Simulation summary

C14 Laves phase Os2Dy by r2SCAN -> E_form -0.4 eV per atom
Al11RuCa in C2/m by r2SCAN -> E_form -0.2 eV per atom
Sn2AuPdBa in P4/nmm by r2SCAN -> E_form -0.7 eV per atom
CuMn2As2O8 in P-1 by r2SCAN+U -> E_form -1.6 eV per atom
AuAg5Te6 in C2/m by r2SCAN+rVV10 -> E_form 0.0 eV per atom
barium chloroiodide in Pnma by r2SCAN+rVV10 -> E_form -2.6 eV per atom
MgFeGa4 in Pmma by r2SCAN -> E_form -0.1 eV per atom
Ta2Te2Se in C2/m by r2SCAN+rVV10 -> E_form -0.5 eV per atom
SnMgLaCa in F-43m by r2SCAN -> E_form -0.5 eV per atom
Fe2BaH6 in P6/mmm by r2SCAN -> E_form -0.3 eV per atom
RhRuZrHf in F-43m by r2SCAN -> E_form -0.8 eV per atom
Zn(HSeO3)2 in P21/c by r2SCAN -> E_form -1.0 eV per atom
SnAg2F7 in C2/c by r2SCAN -> E_form -2.0 eV per atom
Ga3Pt4MnBa2 in P-4m2 by r2SCAN -> E_form -0.8 eV per atom
C12H22Br2 in C2/c by r2SCAN+rVV10 -> E_form -0.1 eV per atom
Zn2CuNiLa in Imm2 by r2SCAN -> E_form -0.2 eV per atom